[DFT-PBEsol] Pd2GeSi in #4, -1.5% biaxial strain in the (100) plane (remark: doubtful): energy difference ΔE with respect to the unstrained lattice = 3.014 meV atom⁻¹
[optB88-vdW] 1T-ZrSe2 in #164: ΔE (vs. P21/c phase) = -88.74 meV atom⁻¹